r2SCAN+rVV10 gives Sr2P7Cl (C2/c) a conduction-band effective mass of 5.40 m0.